First-principles data

## InS, sheet, two layers, turned 180°, S over a hollow
PBE+D3(BJ) results
EA: 4.7 eV